Simulation summary

When CsBrCl (space group I4/mmm) is calculated with r2SCAN+rVV10, the Vzz(Cs) is 2.92 ×10²¹ V/m², the Cs quadrupolar asymmetry parameter ηQ is 0.00, the Cs quadrupolar coupling constant CQ (absolute value) is 0.242 MHz, the Cs NQR frequency ν_NQR (highest line) is 0.052 MHz, the Vzz(Br) is 87.1 ×10²¹ V/m² and the Br quadrupolar asymmetry parameter ηQ is 0.00. We ran DFT-r2SCAN on W2Rh2Pt (space group C2/c) and found that its imaginary part of the interband dielectric function at 0.5 eV is 121, its imaginary part of the interband dielectric function at 0.75 eV is 73, its imaginary part of the interband dielectric function at 1 eV is 57, its imaginary part of the interband dielectric function at 1.25 eV is 48, its imaginary part of the interband dielectric function at 1.5 eV is 39 and its imaginary part of the interband dielectric function at 2 eV is 35. When Cs3Rb2CuSb2 (space group R-3m) is calculated with r2SCAN+rVV10, the volume per atom is 41.9 Å^3/atom. When Ba2Mg4GeSi3 (space group P-4m2) is calculated with DFT-r2SCAN, the Vzz(Ba) is 3.43 ×10²¹ V/m², the Ba quadrupolar asymmetry parameter ηQ is 0.09, the Ba quadrupolar coupling constant CQ (absolute value) is 19.6 MHz, the Ba NQR frequency ν_NQR (highest line) is 9.81 MHz, the Vzz(Ge) is -19.7 ×10²¹ V/m² and the Ge quadrupolar asymmetry parameter ηQ is 0.00.